Calculated properties

- HgZn3S2Te2 (P3m1), -1.5% biaxial strain in the (0001) plane: Stillinger-Weber (force field) energy relative to the unstrained cell 5.960 meV/atom, mean in-plane stress, positive in tension -2.571 GPa